ScIrSn [P-62m] by r²SCAN => optical reflectivity R at 450 nm 48 %, optical reflectivity R at 550 nm 47 %, optical reflectivity R at 633 nm 45 %, optical reflectivity R at 650 nm 45 %